{"formula": "WSO6", "sg": "Cmmm", "xc": "GGA-PBEsol", "mean electron mass [electron masses]": 0.56}
{"formula": "SiSb2Te4", "sg": "R3m", "case": "R3m site ordering, fraction of unlike pairs = 10%", "xc": "rev-vdW-DF2", "energy of formation [eV per atom]": -0.01}